Simulation summary

When a C atom (in C6H18HfN3; bonded to 2 H, N and C; one of 2 alike) of the adsorbed product of the step O-Hf(NEtMe)3* + NH3 → O-Hf(NH2)(NEtMe)2* + HNEtMe (earlier: Hf(NEtMe)4 binds at O-H and loses NEtMe as HNEtMe) on α-cristobalite SiO2(101) with 4.9 single silanols per nm² (coverage 0.61 per nm²) is calculated with r2SCAN+rVV10 (remark: the product may have lower forms), the carbon–hydrogen bond length is 1.10 Å, the carbon–nitrogen bond length is 1.46 Å, the bond length d(C-C) is 1.53 Å and the height z (z = 0 at the top heavy atom of the adsorbate-free surface) is 2.1 Å.